Computed values

At the r2SCAN + spin-orbit coupling level, monoclinic Ca2CeP4Zr (space group P2/m) shows a valence-band spin-splitting energy of 0.00 meV, a valence-band spin-splitting constant of 0.00 eV Å, a spin-orbit-induced spin splitting in the conduction band of 0.00 meV and a CB spin-splitting coefficient α of 0.00 eV Å. At the r2SCAN + spin-orbit coupling level, tetragonal BiI2O2Y (space group P4mm) shows a valence-band spin-splitting energy of 15 meV, a valence-band spin-splitting constant of 0.45 eV Å, a spin-orbit-induced spin splitting in the conduction band of 19 meV and a CB spin-splitting coefficient α of 0.58 eV Å. According to r2SCAN + spin-orbit coupling, rhombohedral AlF6InNa2 (space group R3) has a valence-band spin-splitting energy of 3 meV, a spin-orbit-induced spin splitting in the conduction band of 0.00 meV and a CB spin-splitting coefficient α of 0.07 eV Å. According to r2SCAN + spin-orbit coupling, monoclinic C6H7N3O2 (space group P2_1/c) has a valence-band spin-splitting energy of 0.00 meV, a valence-band spin-splitting constant of 0.00 eV Å, a spin-orbit-induced spin splitting in the conduction band of 0.00 meV and a CB spin-splitting coefficient α of 0.00 eV Å. At the r2SCAN + spin-orbit coupling level, Rb2Pd3Se4 (space group Fddd) shows a valence-band spin-splitting energy of 0.00 meV, a valence-band spin-splitting constant of 0.00 eV Å, a spin-orbit-induced spin splitting in the conduction band of 0.00 meV and a CB spin-splitting coefficient α of 0.00 eV Å. According to r2SCAN + spin-orbit coupling, C12H8N4S (space group C2/c) has a valence-band spin-splitting energy of 0.00 meV, a valence-band spin-splitting constant of 0.00 eV Å, a spin-orbit-induced spin splitting in the conduction band of 0.00 meV and a CB spin-splitting coefficient α of 0.00 eV Å. According to r2SCAN + spin-orbit coupling, monoclinic C10H9F3N2O (space group P2_1) has a valence-band spin-splitting energy of 0.00 meV and a spin-orbit-induced spin splitting in the conduction band of 0.00 meV. According to r2SCAN + spin-orbit coupling, β-diboron trioxide (space group Cmc2_1) has a valence-band spin-splitting energy of 5 meV and a spin-orbit-induced spin splitting in the conduction band of 0.00 meV. At the r2SCAN + spin-orbit coupling level, C12H14N4O3 (space group P-1) shows a valence-band spin-splitting energy of 0.00 meV, a valence-band spin-splitting constant of 0.00 eV Å, a spin-orbit-induced spin splitting in the conduction band of 0.00 meV and a CB spin-splitting coefficient α of 0.00 eV Å. At the r2SCAN + spin-orbit coupling level, triclinic C15H12F2N4O (space group P-1) shows a valence-band spin-splitting energy of 0.00 meV, a valence-band spin-splitting constant of 0.00 eV Å, a spin-orbit-induced spin splitting in the conduction band of 0.00 meV and a CB spin-splitting coefficient α of 0.00 eV Å. According to r2SCAN + spin-orbit coupling, C17H15ClO3S (space group P-1) has a valence-band spin-splitting energy of 0.00 meV, a valence-band spin-splitting constant of 0.00 eV Å, a spin-orbit-induced spin splitting in the conduction band of 0.00 meV and a CB spin-splitting coefficient α of 0.00 eV Å. According to r2SCAN + spin-orbit coupling, trigonal BiCl6CsHg (space group P312) has a valence-band spin-splitting energy of 3 meV and a spin-orbit-induced spin splitting in the conduction band of 250 meV. According to r2SCAN + spin-orbit coupling, triclinic C14H13AgF6N5P (space group P-1) has a valence-band spin-splitting energy of 0.00 meV, a valence-band spin-splitting constant of 0.00 eV Å, a spin-orbit-induced spin splitting in the conduction band of 0.00 meV and a CB spin-splitting coefficient α of 0.00 eV Å. At the r2SCAN + spin-orbit coupling level, monoclinic Ba2BiGaO (space group P2_1/m) shows a valence-band spin-splitting energy of 0.00 meV, a valence-band spin-splitting constant of 0.00 eV Å, a spin-orbit-induced spin splitting in the conduction band of 0.00 meV and a CB spin-splitting coefficient α of 0.00 eV Å. At the r2SCAN + spin-orbit coupling level, LiBaLaBr6 (space group P-31c) shows a valence-band spin-splitting energy of 0.00 meV, a valence-band spin-splitting constant of 0.00 eV Å, a spin-orbit-induced spin splitting in the conduction band of 0.00 meV and a CB spin-splitting coefficient α of 0.00 eV Å. At the r2SCAN + spin-orbit coupling level, orthorhombic CeIn2O8W (space group Cmmm) shows a valence-band spin-splitting energy of 0.00 meV, a valence-band spin-splitting constant of 0.00 eV Å, a spin-orbit-induced spin splitting in the conduction band of 0.00 meV and a CB spin-splitting coefficient α of 0.00 eV Å. At the r2SCAN + spin-orbit coupling level, monoclinic NbS4SrTl (space group P2_1/m) shows a valence-band spin-splitting energy of 0.00 meV, a valence-band spin-splitting constant of 0.00 eV Å, a spin-orbit-induced spin splitting in the conduction band of 0.00 meV and a CB spin-splitting coefficient α of 0.00 eV Å. According to r2SCAN + spin-orbit coupling, rhombohedral Ba2BrN (space group R3m) has a valence-band spin-splitting energy of 39 meV, a valence-band spin-splitting constant of 0.16 eV Å and a spin-orbit-induced spin splitting in the conduction band of 0.00 meV. According to r2SCAN + spin-orbit coupling, monoclinic F6NaRb5 (space group C2/m) has a valence-band spin-splitting energy of 0.00 meV, a valence-band spin-splitting constant of 0.00 eV Å, a spin-orbit-induced spin splitting in the conduction band of 0.00 meV and a CB spin-splitting coefficient α of 0.00 eV Å. According to r2SCAN + spin-orbit coupling, cubic potassium hexabromotellurate(IV) has a valence-band spin-splitting energy of 0.00 meV, a valence-band spin-splitting constant of 0.00 eV Å, a spin-orbit-induced spin splitting in the conduction band of 0.00 meV and a CB spin-splitting coefficient α of 0.00 eV Å. At the r2SCAN + spin-orbit coupling level, hexagonal La2O9Ti3 (space group P6_3/m) shows a valence-band spin-splitting energy of 0.00 meV, a valence-band spin-splitting constant of 0.00 eV Å, a spin-orbit-induced spin splitting in the conduction band of 0.00 meV and a CB spin-splitting coefficient α of 0.00 eV Å. At the r2SCAN + spin-orbit coupling level, monoclinic Br6K3Sb (space group P2_1/c) shows a valence-band spin-splitting energy of 0.00 meV, a valence-band spin-splitting constant of 0.00 eV Å, a spin-orbit-induced spin splitting in the conduction band of 0.00 meV and a CB spin-splitting coefficient α of 0.00 eV Å. At the r2SCAN + spin-orbit coupling level, triclinic C14H18N2O (space group P-1) shows a valence-band spin-splitting energy of 0.00 meV, a valence-band spin-splitting constant of 0.00 eV Å, a spin-orbit-induced spin splitting in the conduction band of 0.00 meV and a CB spin-splitting coefficient α of 0.00 eV Å. At the r2SCAN + spin-orbit coupling level, C20H17NO (space group P-1) shows a valence-band spin-splitting energy of 0.00 meV, a valence-band spin-splitting constant of 0.00 eV Å, a spin-orbit-induced spin splitting in the conduction band of 0.00 meV and a CB spin-splitting coefficient α of 0.00 eV Å. According to r2SCAN + spin-orbit coupling, rhombohedral Cl6K2ScTl (space group R3) has a valence-band spin-splitting energy of 0.00 meV, a spin-orbit-induced spin splitting in the conduction band of 17 meV and a CB spin-splitting coefficient α of 0.19 eV Å. At the r2SCAN + spin-orbit coupling level, trigonal Br6CaRbY (space group P-31c) shows a valence-band spin-splitting energy of 0.00 meV, a valence-band spin-splitting constant of 0.00 eV Å, a spin-orbit-induced spin splitting in the conduction band of 0.00 meV and a CB spin-splitting coefficient α of 0.00 eV Å. At the r2SCAN + spin-orbit coupling level, orthorhombic Br2Cs2F2Pd (space group Pmm2) shows a valence-band spin-splitting energy of 64 meV, a valence-band spin-splitting constant of 0.24 eV Å and a spin-orbit-induced spin splitting in the conduction band of 0.00 meV. At the r2SCAN + spin-orbit coupling level, monoclinic Cl8O2Se2Sn (space group C2/c) shows a valence-band spin-splitting energy of 0.00 meV, a valence-band spin-splitting constant of 0.00 eV Å, a spin-orbit-induced spin splitting in the conduction band of 0.00 meV and a CB spin-splitting coefficient α of 0.00 eV Å. According to r2SCAN + spin-orbit coupling, monoclinic C6H2O2F4 (space group P2_1/c) has a valence-band spin-splitting energy of 0.00 meV, a valence-band spin-splitting constant of 0.00 eV Å, a spin-orbit-induced spin splitting in the conduction band of 0.00 meV and a CB spin-splitting coefficient α of 0.00 eV Å. At the r2SCAN + spin-orbit coupling level, Na2AgCaBr5 (space group Cmc21) shows a valence-band spin-splitting energy of 0.00 meV, a valence-band spin-splitting constant of 0.09 eV Å and a spin-orbit-induced spin splitting in the conduction band of 0.00 meV. According to r2SCAN + spin-orbit coupling, monoclinic H3O7UV (space group P2_1/c) has a valence-band spin-splitting energy of 0.00 meV, a valence-band spin-splitting constant of 0.00 eV Å, a spin-orbit-induced spin splitting in the conduction band of 0.00 meV and a CB spin-splitting coefficient α of 0.00 eV Å. At the r2SCAN + spin-orbit coupling level, trigonal C6MgN6Na4S6 (space group P-31c) shows a valence-band spin-splitting energy of 0.00 meV, a valence-band spin-splitting constant of 0.00 eV Å, a spin-orbit-induced spin splitting in the conduction band of 0.00 meV and a CB spin-splitting coefficient α of 0.00 eV Å.